Formula & Symmetry & Method & States at Fermi level with spin-orbit coupling [per eV per atom] \\
\hline
PdV2Te6 & C2/m & r2SCAN+rVV10 & 0.28 \\
SnVF2 & C2/m & r2SCAN+U+rVV10 & 0.17 \\
InSn & Cmmm & r2SCAN & 0.48 \\
AuTi4S8 & F-43m & r2SCAN & 0.51 \\